{"formula": "Pca2_1 Hf0.5Zr0.5O2:Al with 6.25% Al on the cation sublattice and 1.56% compensating plus 1.56% uncompensated V_O on the O sublattice", "case": "σ = 0, Hf15Zr15Al2O62 SQS (one configuration), monodomain, direction 1 = longest axis, direction 3 = +P defined from the fluorite structure", "xc": "r2SCAN+rVV10", "remark": "not checked against measurements", "piezoelectric tensor component e33 [C m⁻²]": -1.56, "piezoelectric tensor component e31 [C m⁻²]": -1.85, "piezoelectric tensor component e32 [C m⁻²]": -1.49, "piezoelectric tensor component e15 [C m⁻²]": -0.44, "piezoelectric tensor component e24 [C m⁻²]": 0.84}
{"formula": "polar orthorhombic (Pca21) ZrO2 with C on 3.12% of the cation sites", "case": "stress-free, one quasi-random Zr31CO64 cell, single domain, axis 1 the long one and 3 along the polarization as counted from fluorite", "xc": "HSE06 hybrid DFT", "remark": "not checked against measurements", "piezoelectric tensor component e33 [C m⁻²]": -1.06, "piezoelectric tensor component e31 [C m⁻²]": -1.81, "piezoelectric tensor component e32 [C m⁻²]": -1.58, "piezoelectric tensor component e15 [C m⁻²]": -0.31, "piezoelectric tensor component e24 [C m⁻²]": 0.52}
{"formula": "wurtzite ZnO containing 58.3 at.% magnesium relative to total cations", "case": "fully relaxed, single Mg28Zn20O48 SQS, single domain", "xc": "DFT (PBEsol)", "remark": "not checked against measurements", "piezoelectric tensor component e33 [C m⁻²]": 1.54, "piezoelectric tensor component e31 [C m⁻²]": -0.65, "piezoelectric tensor component e15 [C m⁻²]": -0.44, "e31,f [C m⁻²]": -1.57}
{"formula": "(Li, Ti)-codoped w-GaN with Li on 2.08% and Ti on 4.17% of cation sites", "case": "fully relaxed, single Ga45Ti2LiN48 SQS, single domain", "xc": "r2SCAN meta-GGA", "remark": "not checked against measurements", "piezoelectric tensor component e33 [C m⁻²]": 0.76, "piezoelectric tensor component e31 [C m⁻²]": -0.39, "piezoelectric tensor component e15 [C m⁻²]": -0.26, "e31,f [C m⁻²]": -0.59}
{"formula": "wurtzite AlN co-doped with Ti on 8.33% of cation sites and C on 8.33% of anion sites", "case": "fully relaxed, single Al44Ti4C4N44 SQS, single domain", "xc": "r2SCAN meta-GGA", "remark": "not checked against measurements", "piezoelectric tensor component e33 [C m⁻²]": 1.71, "piezoelectric tensor component e31 [C m⁻²]": -0.58, "piezoelectric tensor component e15 [C m⁻²]": -0.24, "e31,f [C m⁻²]": -1.18}
{"formula": "(Ca, Sn)-codoped w-AlN with Ca on 12.5% and Sn on 12.5% of cation sites", "case": "fully relaxed, single Al36Ca6Sn6N48 SQS, single domain", "xc": "r2SCAN+rVV10", "remark": "not checked against measurements", "piezoelectric tensor component e33 [C m⁻²]": 1.52, "piezoelectric tensor component e31 [C m⁻²]": -0.62, "piezoelectric tensor component e15 [C m⁻²]": -0.36, "e31,f [C m⁻²]": -1.18}
{"formula": "polar orthorhombic (Pca21) Hf0.5Zr0.5O2 with Y on 18.8% of the cation sites and compensating vacancies on 4.69% of the O sites", "case": "σ = 0, Hf13Zr13Y6O61 SQS (one configuration), monodomain, direction 1 = longest axis, direction 3 = +P defined from the fluorite structure", "xc": "r2SCAN meta-GGA", "remark": "not checked against measurements; the polar phase is strongly distorted; a more distorted form of the stress-free polar phase is lower; functionals disagree widely", "piezoelectric tensor component e33 [C m⁻²]": -0.62}
{"formula": "wurtzite GaN containing 50 at.% scandium relative to total cations", "case": "film orientation (0001), +3% biaxial strain, single quasi-random Ga24Sc24N48 supercell, mono-domain", "xc": "DFT (PBEsol)", "remark": "not checked against measurements", "piezoelectric tensor component e33 [C m⁻²]": 4.44, "piezoelectric tensor component e31 [C m⁻²]": -0.67, "piezoelectric tensor component e15 [C m⁻²]": -0.07, "e31,f [C m⁻²]": -5.29}